First-principles data

According to TM, orthorhombic Mg3MoP4 in Pmn21 (+1% axial strain along [100] at fixed cross-section) has a calculated min. direct gap of 1.056 eV.
At the PET-MAD-S 1.6 (machine-learned potential) level, hexagonal CaAuAs in P-6m2 (+3% uniaxial strain parallel to [1-100]) (remark: without LO-TO splitting) shows a highest optical phonon frequency at Γ of 157 cm^-1.
At the DFT-HSE06 level, monoclinic ordered Ba0.5Sr0.5Ta2O6 in P2/m shows a Ba–neighbour distance averaged over the 10 closest atoms of 2.844 Å and a Sr–neighbour distance averaged over the 10 closest atoms of 2.806 Å.
At the PET-OMAD-S (machine-learned potential) level, rhombohedral ordered In0.75Ga0.125Al0.125As in R3m shows a cell volume per atom of 26.9 Å^3/atom.